| Compound | Case | Theory | Remark | Result |
|---|---|---|---|---|
| host In-O bond close to the interface of an amorphous Al2O3 film on amorphous InGaZnO4 | 2.0 Å into the amorphous InGaZnO4 from interface 1, total charge 0, reaction: In-O + H2O → In-OH + H-O | HISS | one path at one site in one model; the bonds that change differ from those named; not checked against measurements | initial-state energy on the reaction path, measured from the bare neutral site and isolated H2O 0.05 eV; TS energy referenced to the separated reactants, neutral site and gas-phase H2O 0.33 eV; E_FS − E(site⁰) − E(H2O, gas) -0.15 eV |
| Ru(0001) with a quarter monolayer of atomic oxygen adsorbed at hcp hollows in a (2×2) arrangement | Cl atom (bonded to Si; one of 2 alike) of intact adsorbed Si(nPr)Cl3, coverage 0.99 × 10¹⁴ cm⁻² | r2SCAN ΔSCF on r2SCAN+rVV10 geometries | its lab check passed, but had no case like this; at best metastable, as a reacted form is lower; the hole is probably overscreened in this small cell; a charge-transfer final state, so the main line may lie higher | Cl 2p3/2 core-level binding energy relative to E_F (calibrated against one experimental peak) 200.42 eV |
| the gas-phase dissociative electron attachment e⁻ + ZrCl(OH)2 → Zr(OH)2 + Cl⁻ | - | r2SCAN-D4//ωB97X-D3(BJ) | not checked against measurements; a ground state's spin is unsure | 0 K thermochemical threshold energy 1.89 eV |
| amorphous InGaZnO4 generated with a cooling rate of 270 K/ps | O atom (bonded to 1 In, 1 Ga and 2 Zn at 1.90 to 2.17 Å), no defects, quench #2 | DFT-r2SCAN | such values missed their lab check; a learned potential made the glass | C_Q(¹⁷O) 2.81 MHz; EFG asymmetry parameter η 0.87 |
| wurtzite AlN with B on 8.33% of the cation sites | (0001) film at -3% biaxial strain, one quasi-random Al44B4N48 cell | DFT (LDA) | not checked against measurements | static dielectric tensor component ε_11 = ε_22 at constant strain (3 ∥ c) 7.90; κ_33 (static, fixed strain) 9.45 |
| a-HfO2 with a surface OH coverage of 6.7 per nm² | reaction O-H* + Hf(NMe2)4 → O-Hf(NMe2)3* + HNMe2 (Hf(NMe2)4 = tetrakis(dimethylamido)hafnium) at a full inhibitor layer of trichloro(propyl)silane (bound by Si(nPr)Cl3 + H* → SiC3H7Cl2* + HCl; 2.5 per nm²), less one molecule per cell,, cell footprint 1.19 nm² | HSE06-D3(BJ)//r2SCAN+rVV10 | not checked against measurements; a surface atom is drawn up, over an unknown barrier; from a constrained structure, not a true saddle; one patch of a glass that a learned potential made; the top may be a constrained point on the way into the layer | transition-state energy referenced to the reactants at infinite separation 0.13 eV; activation energy E_a referenced to the adsorbed state 1.27 eV; change in transition-state energy on inhibition, inhibited minus uninhibited, most favourable site on each surface 2.19 eV |
| aqueous cleavage of the Si-Si bond of SiH2-SiH2 in the ring SiH2(SiH2)3 (a cluster model of amorphous silicon) by water | direct mechanism in pure water, no adduct, 3 extra explicit H2O | ωB97M-V/SMD//B3LYP-D4 | this method missed its lab check; the change with temperature is unreliable | Gibbs free energy barrier at 80 °C (largest rise from the reactants or any preceding minimum) 97.0 kJ/mol; base-10 logarithm of the per-bond Eyring rate (s⁻¹) in neat water at 80 °C -1.5; Gibbs free energy barrier at 160 °C (largest rise from the reactants or any preceding minimum) 108.5 kJ/mol; base-10 logarithm of the per-bond Eyring rate (s⁻¹) in neat water at 160 °C -0.1 |
| [Fe(C2H4NO2)2(H2O)2]+ in water | octahedral, sextet, ligand bound by 2 amine N and 2 carboxyl O; ligand, in any protonation state: glycinate | ωB97M-V/SMD//B3LYP-D4 with no outer waters | - | HOMO energy level (E_HOMO) -10.081 eV; LUMO eigenvalue (state may have diffuse character) -1.351 eV; continuum solvation energy -444.6 kJ/mol; dipole moment μ about the centre of mass 21.07 D |
| a-Al2O3 surface, no adsorbates | reaction Al(hfac)3* + 3 H* (on O) → Al vacancy holding 3 H + Al(hfac)3(g) at a top Al atom (originally bonded to 3 O), simulation cell with a 1.11 nm² cross-section parallel to the surface | HSE06-D3(BJ)//r2SCAN+rVV10 | not checked against measurements; a state may be metastable; crowded by its periodic images; one patch of a glass that a learned potential made | desorption energy (E_des) of the etch product 1.94 eV |
| one Zn atom on free-standing monolayer 1T-ZrS2 with two S vacancies, one in each face and as close as they can be | where it lands | r2SCAN+rVV10 | - | Bader charge on the Zn atom 0.00 e; Hirshfeld magnetic moment of Zn 0.00 μ_B; N↑ − N↓ 0 μ_B; shortest zinc–sulfur distance 2.45 Å; shortest zinc–zirconium distance 2.78 Å |
| N dangling bond (backed by two Si) near the interface of Si3N4 on the polar faces of Al0.25Ga0.75N | 5.2 Å into the amorphous Si3N4 from interface 1, the metal face, (0001), of Al0.25Ga0.75N against Si3N4, total charge +1, reaction: N-H + H on an anion → bare N + H2 | HISS | one path at one site in one model; the bonds that change differ from those named; not checked against measurements | final-state energy minus the summed energies of the lone neutral dangling bond, gas-phase H2 and a hole at the Al0.25Ga0.75N valence band edge -2.07 eV |
| N on O's site in amorphous In-Ga oxide (In:Ga = 2:1) | at an O site originally bonded to Ga at 1.90 Å, In at 2.03 Å, In at 2.18 Å | DFT-HSE06 | a learned potential made the glass; not checked against measurements, and a related check on crystals missed; a single hole may be bound too weakly; one site in one model | effective electron correlation energy (U) 0.10 eV |